First-principles data

monoclinic Cs3AuBrF [#11] by r2SCAN+rVV10 => zz component of the Br electric-field-gradient tensor in its principal axis system 1.64 ×10²¹ V/m², quadrupole asymmetry parameter for bromine 0.32, modulus of the bromine nuclear quadrupole coupling e²Qq/h 12.3 MHz, highest ν_NQR(Br) 6.24 MHz, zz component of the F electric-field-gradient tensor in its principal axis system -0.29 ×10²¹ V/m², quadrupole asymmetry parameter for fluorine 0.81
triclinic C18H14F4I2N2S2 [#2] by HSE06 hybrid DFT => computed electronic band gap 4.42 eV
tetragonal Y2PdPt3Al4 [#115] by r2SCAN meta-GGA => Im ε_inter at ħω = 0.5 eV 74, Im ε_inter at ħω = 0.75 eV 56, Im ε_inter at ħω = 1 eV 35, Im ε_inter at ħω = 1.25 eV 25, Im ε_inter at ħω = 1.5 eV 19, Im ε_inter at ħω = 2 eV 13
tetragonal Zr3Fe2 [#123] by r2SCAN meta-GGA => elastic tensor component C11 210 GPa, elastic tensor component C12 62.8 GPa, elastic tensor component C13 67.0 GPa, elastic tensor component C33 177 GPa, elastic tensor component C44 29.3 GPa, elastic tensor component C66 35.2 GPa
triclinic C15H17N3O [#2] by r2SCAN+rVV10 => elastic tensor component C45 1.0 GPa, elastic tensor component C46 -0.5 GPa, elastic tensor component C56 -1.2 GPa
triclinic C38H32F2N2Si2 [#2] by r2SCAN+rVV10 => average Bader volume per N atom 13.3 Å3, average Bader volume per H atom 6.7 Å3, average Bader volume per Si atom 4.2 Å3, average Bader volume per C atom 11.5 Å3, average Bader volume per F atom 17.9 Å3
monoclinic La6YAl2 [#12] by r2SCAN meta-GGA => enthalpy of formation -0.18 eV atom⁻¹
tetragonal BaAg2F8 [#97] by r2SCAN meta-GGA => average Bader volume per Ag atom 14.4 Å3, average Bader volume per Ba atom 25.0 Å3, average Bader volume per F atom 15.7 Å3
Sc5Sb2Te2 [Cmce] by r2SCAN meta-GGA => plasma frequency ωp 1.78 eV, RMS Fermi velocity 1.85 ×10⁵ m/s, bulk resistivity × electron mean free path 31.1 ×10⁻¹⁶ Ω m², minimum unscreened plasma frequency 1.69 eV, largest intraband plasma frequency 1.83 eV, best-axis ρλ 29.9 ×10⁻¹⁶ Ω m²
monoclinic C8H5NiS3Se2 [#4] by r2SCAN+rVV10 shifted to the HSE06 gap => computed energy difference ΔE (absorption onset minus band gap) 0.03 eV, photon energy at which the direct absorption coefficient reaches 10 μm⁻¹ 1.50 eV, photovoltaic efficiency limit of a 0.5 μm film from direct optical transitions 27.2 %
orthorhombic MnCo2 [#63] by r2SCAN meta-GGA => elastic tensor component C11 277 GPa, elastic tensor component C12 128 GPa, elastic tensor component C13 125 GPa, elastic tensor component C22 337 GPa, elastic tensor component C23 50.8 GPa, elastic tensor component C33 359 GPa
trigonal GaSnSbO6 [#163] by r2SCAN shifted to the HSE06 gap => long-wavelength limit of the optical refractive index n∞ 1.96, optical permittivity ε_opt 3.86, refractive index at 589 nm 2.01, optical birefringence (λ → ∞) 0.054, optical birefringence at 589 nm 0.046, Abbe number Vd 27
hexagonal Nb2Fe3Al [#194] by r2SCAN meta-GGA => ρλ along the worst axis 22.8 ×10⁻¹⁶ Ω m²
orthorhombic La3Ni4 [#71] by r2SCAN meta-GGA => 400–700 nm absorption cross section per volume of a sphere in water in the small-particle limit 14 μm²/μm³, 700–1350 nm absorption cross section per volume of a sphere in water in the small-particle limit 4.4 μm²/μm³
rhombohedral Li4RuH6 [#167], 99Ru nuclear gamma resonance (NGR) spectrum by r2SCAN meta-GGA => δ(Ru) relative to metallic Ru -0.22 mm/s, Ru quadrupole interaction eQV_zz 0.14 mm/s, zz component of the Ru electric-field-gradient tensor in its principal axis system 1.76 ×10²¹ V/m², quadrupole asymmetry parameter for ruthenium 0.00
hexagonal Ca2MgZn3 [#194] by r2SCAN meta-GGA => Im ε_inter at ħω = 3 eV 3.4, Im ε_inter at ħω = 5 eV 3.9